{"formula": "Al2O3", "sg": "Pm", "case": "F substituting for O (site 8 of 9), 1 in 18", "xc": "DFT-LDA", "remark": "doubtful: it includes the strain energy of another functional's geometry", "substitution energy [eV]": 3.0}
{"formula": "Ga2Al3N3P2", "sg": "R3m", "case": "sulfur substituting for phosphorus (SP) (next to 1 Al and 3 Ga), 1 in 8", "xc": "DFT-LDA", "remark": "doubtful: it includes the strain energy of another functional's geometry", "substitution energy [eV]": -1.1}
{"formula": "ScRh6As4", "sg": "P-6m2", "case": "Sb substituting for As (9-fold site), 1 in 12", "xc": "r2SCAN+rVV10", "substitution energy [eV]": 0.5}
{"formula": "h-LiMnBO3", "case": "zinc substituting for lithium (ZnLi), 1 in 6", "xc": "HSE", "remark": "not the ground state; doubtful: it includes the strain energy of another functional's geometry", "substitution energy [eV]": 4.3}